Simulation summary

HSE06 gives CaZrF6 (space group Fm-3m) (on the lattice of CaTiF6) a calculated minimum vertical band gap of 9.669 eV.
rVV10 predicts that Ge2S3Se (space group Pm, monoclinic) (remark: without LO-TO splitting) has a top zone-centre optical mode of 340 cm⁻¹.
PBEsol gives Ni2Al3 (space group P63/mmc, hexagonal) (remark: without LO-TO splitting) a top zone-centre optical mode of 322 cm⁻¹.
r2SCAN gives HfSiC2 (space group P3m1) (-0.5% uniaxial strain along [0001]) a cell parameter a of 3.370 angstrom, a unit-cell edge length c of 5.312 angstrom, a calculated density of 7.327 g/cm³, an average nearest-neighbor distance of 1.945 angstrom, a minimum distance from Hf to its nearest neighbors of 2.076 angstrom and a distance from hafnium to the furthest atom in its first coordination sphere of 2.227 angstrom.